Si-Si bond scission by HF2⁻(aq) in Si(OSiH3)3-SiH3 (a molecular model of Si under native oxide), 3 further explicit waters, etchant at 1 mol/L, associative path
functional: ωB97M-V/SMD//B3LYP-D4
remark: this method missed its lab check; B3LYP-D4 and ωB97M-V disagree, so the saddle may be misplaced
effective activation Gibbs energy at 25 °C (maximum rise above the lowest preceding minimum, reactants included): 75.9 kJ/mol
decadic logarithm of the Eyring–Polanyi rate per bond in s⁻¹ at 25 °C with etchant at 1 mol dm⁻³: -0.5
log_10 of the per-bond second-order Eyring rate constant (M⁻¹ s⁻¹) at 25 °C in the dilute limit: -0.5

aqueous reaction Si(NHSiH3)2F-NHSiH3 + NH2O⁻ (Si–N scission, SiN_x cluster model), 3 further explicit waters, etchant at 1 mol/L, associative path
functional: r2SCAN-D4/SMD//B3LYP-D4
remark: this method missed its lab check; ωB97M-V's Si-N barriers are far below those from measured etch rates
effective activation Gibbs energy at 25 °C (maximum rise above the lowest preceding minimum, reactants included): 56.6 kJ/mol
decadic logarithm of the Eyring–Polanyi rate per bond in s⁻¹ at 25 °C with etchant at 1 mol dm⁻³: 2.9

Si–Si scission by F⁻(aq) at Si(OH)F-Si in a Si(100) cluster model (edge site, H-terminated Si10 cage), 3 further explicit waters, etchant at 1 mol/L, associative path
functional: LC-ωPBE-D3(BJ)/SMD//B3LYP-D4
remark: this method missed its lab check
effective activation Gibbs energy at 25 °C (maximum rise above the lowest preceding minimum, reactants included): 51.4 kJ/mol
decadic logarithm of the Eyring–Polanyi rate per bond in s⁻¹ at 25 °C with etchant at 1 mol dm⁻³: 3.8

the aqueous cleavage of the Ge-Si bond of GeH(SiH3)F-SiH3 (a cluster model of SiGe) by F⁻, 3 further explicit waters, etchant at 1 mol/L, associative path
functional: ωB97M-V/SMD//B3LYP-D4
remark: this method missed its lab check; ωB97M-V's barriers for Ge and SiGe are far above those from measured etch rates
effective activation Gibbs energy at 25 °C (maximum rise above the lowest preceding minimum, reactants included): 143.3 kJ/mol
decadic logarithm of the Eyring–Polanyi rate per bond in s⁻¹ at 25 °C with etchant at 1 mol dm⁻³: -12.3
log_10 of the per-bond second-order Eyring rate constant (M⁻¹ s⁻¹) at 25 °C in the dilute limit: -12.3

the aqueous cleavage of the Si-O bond of Si(NHSiH3)2(OH)-OSiH3 (a cluster model of silicon oxynitride) by acid hydrolysis with H3O⁺, 3 further explicit waters, etchant at 1 mol/L, associative path
functional: PBE0-D3(BJ)/SMD//B3LYP-D4
remark: this method missed its lab check
effective activation Gibbs energy at 25 °C (maximum rise above the lowest preceding minimum, reactants included): 65.8 kJ/mol
decadic logarithm of the Eyring–Polanyi rate per bond in s⁻¹ at 25 °C with etchant at 1 mol dm⁻³: 1.3

cleavage of the Ge–H bond in the germanium cluster model GeH(GeH3)F–H by HF in aqueous solution, 3 further explicit waters, etchant at 1 mol/L, associative path
functional: LC-ωPBE-D3(BJ)/SMD//B3LYP-D4
remark: this method missed its lab check; ωB97M-V's barriers for Ge and SiGe are far above those from measured etch rates
effective activation Gibbs energy at 25 °C (maximum rise above the lowest preceding minimum, reactants included): 130.6 kJ/mol
decadic logarithm of the Eyring–Polanyi rate per bond in s⁻¹ at 25 °C with etchant at 1 mol dm⁻³: -10.1

aqueous cleavage of the Si-O bond of Si(CH3)-O at a corner of the cage Si4O6, whose other corners bear H (a cluster model of a low-k organosilicate) by acid hydrolysis with H3O⁺, 3 further explicit waters, etchant at 1 mol/L, an alternative to the lowest path found, associative path
functional: ωB97M-V/SMD//B3LYP-D4
remark: this method missed its lab check; probably too high, as the hydronium must stay beside the bond
effective activation Gibbs energy at 25 °C (maximum rise above the lowest preceding minimum, reactants included): 84.8 kJ/mol

OH⁻-induced splitting of Ga(OH)2(H2O)-AsH2 (GaAs model cluster) at its Ga–As bond under aqueous conditions, 2 further explicit waters, etchant at 1 mol/L, an alternative to the lowest path found, hydrolysis
functional: ωB97M-V/SMD//B3LYP-D4
remark: this method missed its lab check; the metal has fewer neighbors than in many solids, so may react far more easily than its film; the metal may hold too few waters; ωB97M-V's barriers on metals are below measured ones
effective activation Gibbs energy at 25 °C (maximum rise above the lowest preceding minimum, reactants included): 119.0 kJ/mol

aqueous reaction Si(NH2)2(OH)-N(SiH3)2 + HF2⁻ (Si–N scission, SiN_x cluster model), 3 further explicit waters, etchant at 1 mol/L, associative path
functional: PBE0-D3(BJ)/SMD//B3LYP-D4
remark: this method missed its lab check; probably overstates the barrier, as another protonated group would leave first; ωB97M-V's Si-N barriers are far below those from measured etch rates
effective activation Gibbs energy at 25 °C (maximum rise above the lowest preceding minimum, reactants included): 60.0 kJ/mol
decadic logarithm of the Eyring–Polanyi rate per bond in s⁻¹ at 25 °C with etchant at 1 mol dm⁻³: 2.3

NH2O⁻-induced splitting of Si(OH)3-OSiH3 (SiO2 model cluster) at its Si–O bond under aqueous conditions, 3 further explicit waters, etchant at 1 mol/L, associative path
functional: LC-ωPBE-D3(BJ)/SMD//B3LYP-D4
remark: this method missed its lab check
effective activation Gibbs energy at 25 °C (maximum rise above the lowest preceding minimum, reactants included): 62.8 kJ/mol
decadic logarithm of the Eyring–Polanyi rate per bond in s⁻¹ at 25 °C with etchant at 1 mol dm⁻³: 1.8

aqueous Si(OH)3-F + H2O reaction (Si–F cleavage assisted by H3PO4), 3 further explicit waters, etchant at 1 mol/L, associative path
functional: ωB97M-V/SMD//B3LYP-D4
remark: this method missed its lab check
effective activation Gibbs energy at 25 °C (maximum rise above the lowest preceding minimum, reactants included): 76.3 kJ/mol
decadic logarithm of the Eyring–Polanyi rate per bond in s⁻¹ at 25 °C with etchant at 1 mol dm⁻³: -0.6
log_10 of the per-bond second-order Eyring rate constant (M⁻¹ s⁻¹) at 25 °C in the dilute limit: -0.6

aqueous acid attack by H3O⁺ on cluster-modeled low-k organosilicate (SiF3-CH3) with hydrolytic Si-C bond rupture, 4 further explicit waters, etchant at 1 mol/L, an alternative to the lowest path found, associative path
functional: LC-ωPBE-D3(BJ)/SMD//B3LYP-D4
remark: this method missed its lab check; probably too high, as the hydronium must stay beside the bond
effective activation Gibbs energy at 25 °C (maximum rise above the lowest preceding minimum, reactants included): 172.0 kJ/mol

Si-O bond-breaking step in wet etching of low-k SiCOH (modeled by the Si(OSiH3)2(CH3)-OSiH3 cluster) by HF in water, 3 further explicit waters, etchant at 1 mol/L, associative path
functional: PBE0-D3(BJ)/SMD//B3LYP-D4
remark: this method missed its lab check
effective activation Gibbs energy at 25 °C (maximum rise above the lowest preceding minimum, reactants included): 74.7 kJ/mol
decadic logarithm of the Eyring–Polanyi rate per bond in s⁻¹ at 25 °C with etchant at 1 mol dm⁻³: -0.3

the aqueous cleavage of the Si-O bond of Si(OH)3-OB(OH)2 (a cluster model of borosilicate glass) by water (helped by H3PO4), 3 further explicit waters, etchant at 1 mol/L, associative path
functional: r2SCAN-D4/SMD//B3LYP-D4
remark: this method missed its lab check
effective activation Gibbs energy at 25 °C (maximum rise above the lowest preceding minimum, reactants included): 62.3 kJ/mol
decadic logarithm of the Eyring–Polanyi rate per bond in s⁻¹ at 25 °C with etchant at 1 mol dm⁻³: 1.9

splitting of the Si–Si bond of the Si model cluster Si(SiH3)2(OH)-SiH3 by HF acting with HCl under aqueous conditions, 3 further explicit waters, etchant at 1 mol/L, its parts already together, associative path
functional: LC-ωPBE-D3(BJ)/SMD//B3LYP-D4
remark: this method missed its lab check
effective activation Gibbs energy at 25 °C (maximum rise above the lowest preceding minimum, reactants included): 135.9 kJ/mol
base-10 logarithm of the per-bond Eyring rate in s⁻¹ at 25 °C and a pre-associated etchant concentration of 1 mol L⁻¹: -11.0

aqueous reaction Si(NH2)2F-NHSiH3 + HF2⁻ (Si–N scission, SiN_x cluster model), 6 further explicit waters, etchant at 1 mol/L, an alternative to the lowest path found, associative path
functional: r2SCAN-D4/SMD//B3LYP-D4
remark: this method missed its lab check; ωB97M-V's Si-N barriers are far below those from measured etch rates
effective activation Gibbs energy at 25 °C (maximum rise above the lowest preceding minimum, reactants included): 65.4 kJ/mol